DFT results

La3RhNi2Sn3(10-10) [P-62m, No. 189], 12.8 Å slab
functional: DFT-HSE06
work function: 2.66 eV

Ni5Si, thin (010)-oriented layer, about 11 Å thick, with copper in place of the outermost nickel
functional: DFT-HSE06
work function: 4.23 eV